Calculated properties

We ran r2SCAN on Cu2Sr2TeSF2 (P4mm) and found that its stiffness matrix element C11 is 129 GPa, its stiffness matrix element C12 is 26.3 GPa, its stiffness matrix element C13 is 47.8 GPa, its stiffness matrix element C33 is 84.9 GPa, its stiffness matrix element C44 is 26.4 GPa and its stiffness matrix element C66 is 20.1 GPa.